{"formula": "ZrO2 (zirconia)", "sg": "Pca21", "case": "Cl_O, on the 4a site with 3 Zr + 1 O neighbours at a mean 2.23 Å", "xc": "DFT (r2SCAN)", "remark": "this charge state isn't settled", "nearest-neighbor Cl-Zr distance (charge state -3) [Å]": 2.42, "Cl dopant offset from the lattice site at q = -3 [Å]": 0.26}